DFT results

Within DFT-PBEsol, Si substituting for Sb in NaSnSb (P63mc) (1 in 8) (remark: doubtful) is found to have an energy of substitution of 0.74 eV.

Within DFT-r2SCAN, Hg substituting for In in orthorhombic CoCuInSb (Pmn2_1) (1 in every 8 substituted) (remark: doubtful: it includes the strain energy of another functional's geometry) is found to have an energy of substitution of 0.74 eV.

Cl substituting for Se in hexagonal WMoSe2Te2 (P-6m2) (1 in every 8 substituted) was studied in DFT (LDA) (remark: doubtful: it includes the strain energy of another functional's geometry), where its energy of substitution equals 0.55 eV.

Within DFT-PBE, C substituting for N in a sheet of Y2BNBr2 (1 in every 4 substituted) is found to have an energy of substitution of 1.57 eV.

Within DFT-PBE, Hf substituting for Ca in tetragonal CaGaN (P4/nmm) (1 in every 8 substituted) (remark: doubtful) is found to have an energy of substitution of -1.77 eV.

Within MACE-MPA-0 (machine-learned potential), Si substituting for N (next to 4 Sc and 2 Y) in monoclinic YSc3AlN5 (Cm) (1 in every 15 substituted) is found to have an energy of substitution of 5.34 eV.

Al substituting for Pb in A15 Nb3Pb (1 in every 8 substituted) was studied in DFT-PBEsol, where its energy of substitution equals -1.01 eV.

W substituting for Nb in hexagonal Ta2NbN3 (P-62m) (1 in every 6 substituted) was studied in DFT-PBE (remark: doubtful: it includes the strain energy of another functional's geometry), where its energy of substitution equals 2.39 eV.

Within DFT-PBEsol, Ga substituting for Al in monoclinic MoAlB (C2/c) (1 in every 10 substituted) is found to have an energy of substitution of 0.33 eV.

Within PET-OMAD-S (machine-learned potential), Ga substituting for Si in alpha-MoSi2 (1 in every 18 substituted) is found to have an energy of substitution of 0.55 eV.

Within PET-OMat-S (machine-learned potential), Sn substituting for Si in α-cristobalite SiO2 (1 in every 8 substituted) is found to have an energy of substitution of 4.66 eV.

Within DFT-PBE, Sn substituting for Al in rhombohedral RuAl (R-3m) (1-in-16 doping, with -1.5% equibiaxial strain parallel to (111)) (remark: doubtful: it includes the strain energy of another functional's geometry) is found to have an energy of substitution of 1.58 eV.

Within rev-vdW-DF2, Nb substituting for Ta in hexagonal TaMoS2Se2 (P-6m2) (1 in every 4 substituted) (remark: doubtful: the cells may differ in a second way, such as a distortion that only some of them made, so their differences needn't come from the stated change) is found to have an energy of substitution of -0.08 eV.

N substituting for C (site 1 of 2) in 4H-SiC (P63mc) (1 in 16) was studied in DFT (LDA), where its energy of substitution equals -0.71 eV.

I substituting for S (next to 3 In) in trigonal InGa3Se2S2 (P3m1) (1 in every 8 substituted) was studied in PET-OMat-S+D3(BJ) (machine-learned potential), where its energy of substitution equals 0.86 eV.

Within WC, F substituting for O (2-fold site) in tetragonal Ba2LaCu2TaO8 (P4/mmm) (1 in every 16 substituted) (remark: doubtful: it includes the strain energy of another functional's geometry) is found to have an energy of substitution of -0.72 eV.